1. Si(001)–SiO₂ interface model 2, Si atom (bonded to 4 Si at 2.33 to 2.36 Å; 2.6 Å from the defect's centre; 6.5 Å into the Si from the interface) at interstitial H (charge -1; 9.1 Å into the Si from the interface) in a stack: HSE06 ΔSCF (remark: atoms' shifts narrowly missed their lab check; one small model of the interface; the frozen core made Si's shifts 12% too large in test molecules) Si 2p CLS vs. the average BE inside defect-free Si -0.56 eV
2. beta-Si₃N₄ [P6₃/m], N interstitial, charge +1, on the N site with 3 Si at 1.73 Å, atom: Si with 5 N at 1.72 to 1.87 Å, 1.9 Å from the defect: PBEsol ΔSCF on r2SCAN geometries (remark: such values missed their lab check; the frozen core may make Si's shifts 10 to 20% too large; less sure, as charge may have moved towards the hole) change in silicon 2p binding energy from its perfect-crystal value 0.93 eV
3. diamond cubic Si [Fd3̄m], As-O pair (As(Si)–Oᵢ), charge +1, atom: Si with 1 O at 1.60 Å, 2 Si at 2.33 Å and 1 As at 2.39 Å, 1.6 Å from the defect: HSE06 ΔSCF on r2SCAN geometries (remark: such values missed their lab check; one k-point can split like atoms by about 0.3 eV; the frozen core may make Si's shifts 10 to 20% too large) change in silicon 2p binding energy from its perfect-crystal value 1.42 eV
4. sinoite (Si₂N₂O), F-H pair (F(O)–Hᵢ), charge -2, atom: Si with 1 H at 1.56 Å, 1 F at 1.75 Å, 3 N at 1.90 to 1.97 Å and 1 Si at 2.36 Å, 1.0 Å from the defect: r2SCAN ΔSCF (remark: such values missed their lab check; the frozen core may make Si's shifts 10 to 20% too large) change in silicon 2p binding energy from its perfect-crystal value -2.66 eV, initial-state component of the silicon 2p XPS chemical shift, referenced to the defect-free host -2.07 eV, ΔEB(Si 2p) due to final-state effects (vs. the pristine host) -0.59 eV
5. SiO₂/4H-SiC (polar faces), Si atom (bonded to 4 O at 1.56 to 1.76 Å; 0.0 Å from the defect's centre; 4.3 Å into the amorphous SiO2 from the interface at the Si face (0001) of 4H-SiC) at a Si dangling bond (backed by three O) (charge +1; 4.3 Å into the amorphous SiO2 from the interface at the Si face (0001) of 4H-SiC) in a stack: r2SCAN ΔSCF on HSE06 geometries (remark: atoms' shifts narrowly missed their lab check; one small model of the interface; the frozen core made Si's shifts 12% too large in test molecules) ΔEB(Si 2p) relative to the same atom in the defect-free system 2.36 eV
6. HfSiO4 [I41/amd], interstitial H, charge -1, atom: Si with 1 H at 1.60 Å and 4 O at 1.66 to 1.72 Å, 1.6 Å from the defect: PBEsol ΔSCF on r2SCAN geometries (remark: such values missed their lab check; the frozen core may make Si's shifts 10 to 20% too large) change in silicon 2p binding energy from its perfect-crystal value -0.67 eV
7. low quartz (SiO₂), S-S pair (S(O)–S(O)), charge 0, atom: Si with 3 O at 1.61 to 1.62 Å and 1 S at 2.09 Å, 2.1 Å from the defect: r2SCAN ΔSCF (remark: such values missed their lab check; the frozen core may make Si's shifts 10 to 20% too large) change in silicon 2p binding energy from its perfect-crystal value -0.35 eV, initial-state component of the silicon 2p XPS chemical shift, referenced to the defect-free host 0.08 eV, ΔEB(Si 2p) due to final-state effects (vs. the pristine host) -0.43 eV
8. SiO₂/Si₀.₇₅Ge₀.₂₅(001) system with the in-plane lattice parameter fixed to that of Si, Si atom (bonded to 1 Ge at 2.38 Å and 2 Si at 2.39 to 2.44 Å; 2.1 Å from the defect's centre; 3.7 Å into the Si0.75Ge0.25 from the interface) at a Si vacancy (charge 0; 4.8 Å into the Si0.75Ge0.25 from the interface) in a stack: PBEsol ΔSCF on HSE06 geometries (remark: atoms' shifts narrowly missed their lab check; one small model of the interface; the alloy is an ordered stand-in; the frozen core made Si's shifts 12% too large in test molecules) Si 2p XPS chemical shift relative to the average binding energy inside defect-free Si₀.₇₅Ge₀.₂₅ 0.11 eV, silicon 2p chemical shift excluding final-state screening, referred to the average photoemission line inside the Si₀.₇₅Ge₀.₂₅ without the defect 0.52 eV, Si 2p CLS, final-state term (zero at the mean line inside defect-free Si₀.₇₅Ge₀.₂₅) -0.41 eV